First-principles data

| compound | space group | case | method | remark | formation energy [eV per atom] | measured |
|---|---|---|---|---|---|---|
| SnZrCa2N4 | P2/m | - | MACE-MPA-0 (machine-learned potential) | - | -0.96 | - |
| Ga2Sc5YO2 | Amm2 | - | r²SCAN | - | -1.63 | - |
| Co5Fe3 | I4/mmm | - | PBEsol | - | 0.05 | - |
| Cd4STe3 | P-43m | - | PET-OMat-S (machine-learned potential) | - | -0.49 | - |
| Mo2WSSe5 | Cm | two-dimensional crystal, 1L nanosheet | PET-OMAD-S+D3(BJ) (machine-learned potential) | - | -0.56 | - |
| TlY2RbS4 | P-6m2 | - | r²SCAN | - | -1.97 | - |
| NbZrO4 | I4_1md | - | PBEsol | - | -3.00 | - |
| Li2AgAsTe4 | I-42m | - | r²SCAN | - | -0.39 | - |
| GaIn5N4Sb2 | Cm | - | LDA | doubtful: it includes the strain energy of another functional's geometry | -0.01 | - |
| AuPdYMg | F-43m | - | PET-OMAD-S (machine-learned potential) | - | -0.78 | - |
| GaCsSe2 | C2/c | - | r²SCAN | - | -1.17 | - |
| Ga3Cs2 | I4/mmm | - | PET-MAD-S 1.6 (machine-learned potential) | - | -0.22 | - |
| La3SeO3 | R-3 | - | PBEsol | - | -3.04 | - |
| RuIr | P-3m1 | - | r²SCAN+rVV10 | doubtful: it includes the strain energy of another functional's geometry | -0.02 | - |
| Pt2RuZr6Si6 | Immm | - | PBEsol | - | -1.06 | - |
| PbF3 | Fm-3m | - | HSE06 | - | -2.18 | - |
| hexagonal Ga2S3 | P61 | - | r²SCAN+D4 | doubtful: it includes the strain energy of another functional's geometry | -0.88 | Ga2S3 (Cc): formation enthalpy = -122.8 kcal/mol (298 K) |
| PdSc6Si2 | P-62m | - | SevenNet-l3i5 (machine-learned potential) | - | -0.63 | - |
| In4SbTe3 | I4/mmm | - | r²SCAN | - | -0.33 | - |
| SnGeS2Se2 | P222 | - | r²SCAN+D3(BJ) | - | -0.36 | - |
| Mn3FePt4Ni5 | Cm | - | PET-OMat-S (machine-learned potential) | not the ground state | -0.19 | - |
| FeTi2Si2 | C2/m | - | r²SCAN | - | -0.65 | - |
| CoMnSe2 | P-4m2 | - | HSE06 | doubtful: it includes the strain energy of another functional's geometry | -0.59 | - |
| InAuSb | F-43m | - | LDA | doubtful: it includes the strain energy of another functional's geometry | -0.07 | - |